| compound | space group | case | method | mean distance from Ta to its 14 nearest neighbours [Å] | mean distance from Ti to its 14 nearest neighbours [Å] |
|---|---|---|---|---|---|
| TaTiNbMo3 | P2/m, No. 10 | 1:1 superlattice | r2SCAN | 2.975 | 2.968 |